Calculated properties

mercury tantalum sulfide (HgTaS<sub>2</sub>) (space group #39), wavelength: 1100, thickness: 10 by r²SCAN, for the best-conducting or the mean polarisation → energy of the lowest plasmon for the best-conducting or the mean polarisation 2.08 eV